DFT results

the aqueous cleavage of the Si-O bond of SiF3-OSi(OH)3 (a cluster model of SiO2) by HF (1 further explicit water, etchant at 1 mol/L, associative path) was studied in r2SCAN-D4/SMD//B3LYP-D4 (remark: this method missed its lab check; no saddle was found, so a constrained structure stands in for it), where its Gibbs energy of the third transition state relative to the separated reactants (Si-O breaks, 25 °C) equals 33.8 kJ/mol.
An O atom (of a hydroxyl; neighbours In at 2.18 Å (which has 5 O), In at 2.20 Å (6 O), Zn at 2.38 Å (5 O); H at 0.998 Å; 1.0 Å from the defect) at interstitial H (charge +1; as a hydroxyl; nearest metals Zn at 2.4 Å, Ga at 2.4 Å, In at 2.4 Å, In at 2.5 Å and Zn at 2.6 Å) in a-InGaZnO (In:Ga:Zn = 5:1:3) was studied in LAK on r2SCAN geometries (remark: such values missed their lab check; a learned potential made the glass), where its quadrupole coupling C_Q of ¹⁷O equals -4.50 MHz and its field-gradient asymmetry η equals 0.53.
N substituting for O at the 180° domain wall on (21-30) in wurtzite ZnO (IDB*, kink density 1 per 2.5 cells, wall displacement via kink migration, charge -1, wall coverage one defect per 89 Å²) was studied in LDA on r2SCAN+rVV10 geometries (remark: not checked against measurements), where its barrier for the same area of wall without the defect equals 0.524 eV.
Within r2SCAN+rVV10, initially unpassivated cubic TaN(100) with hydrogen adsorbed to an areal density of 2.6 atoms/nm² (cell area 0.77 nm²) (remark: r2SCAN+rVV10's magnetism here may be an artefact; the starting surface has a lower form) is found to have a number of broken back bonds in the cell of 0.